Simulation summary

According to DFT-PBEsol, palladium diarsenide (PdAs2) (C2/c) has a hole mass (harmonic mean over directions) of 0.197 m_e, a shear modulus (Hill average) of 43.14 GPa, a Young's modulus (Hill average) of 111.5 GPa, a Poisson's ratio (Hill average) of 0.293, a longitudinal speed of sound in a polycrystal of 4.478 km/s and a transverse speed of sound in a polycrystal of 2.424 km/s.
According to DFT-PBEsol, Th2SiGeTe2 (P4/nmm) (superlattice with 2/2 periodicity) has a formation energy of -0.97 eV/atom.
According to DFT (LDA), CoNiGeSi (P21/m) (1 + 1 superlattice) (remark: doubtful: it includes the strain energy of another functional's geometry) has a formation energy of -0.47 eV/atom.
According to DFT-PBE, Mg3O2Se (P-3m1) (remark: doubtful: it includes the strain energy of another functional's geometry) has a formation energy of -1.91 eV/atom.
According to MACE-MPA-0 (machine-learned potential), europium digermanide (EuGe2) (P6/mmm) has a volume of 24.2 Å³/atom.
At the MEAM (force field) level, NiFe2Co (P-6m2) shows a volume of 11.4 Å³/atom.
At the PBE+D3(BJ) level, an isolated sheet of titanium diselenide (TiSe2) (bilayer, parallel stacking, Se over Ti) shows a work function of 5.31 eV.
At the DFT (LDA) level, HfTiSe2TeS (P3m1) (1 + 1 superlattice) shows a volume of 22.5 Å³/atom.